Crystal & Symmetry & expt. & Method & Result \\
\hline
F6GaRb2Sc & Fm-3m & - & HSE06 & computed E_g (direct) 5.49 eV \\
Cs5Pt4Tl & P-42m & - & HSE06 & computed E_g (direct) 0.77 eV \\
AgCrLiO4 & Cmcm & - & HSE06 & computed E_g (direct) 2.57 eV \\
Zr3GeO8 & I-42m & - & HSE06 & computed E_g (direct) 5.93 eV \\
F3FeNiO & C2/m & - & r2SCAN & computed E_g (direct) 1.91 eV \\
brannerite-type MgV2O6 & C2/m & - & r2SCAN+U & computed E_g (direct) 3.03 eV \\
AlBiO3 & R3m & AlBiO3 (perovskite, R3c): density = 8.201 g/cm³ (from unit-cell volume) & HSE06+D3 & computed E_g (direct) 4.11 eV; computed band gap with SOC 3.75 eV; ρ 8.74 g/cc; E_compound − E_competing phases 20 meV atom⁻¹ \\
CsK2Sb3Zn3 & P6_3/mcm & - & HSE06 & computed E_g (direct) 1.31 eV \\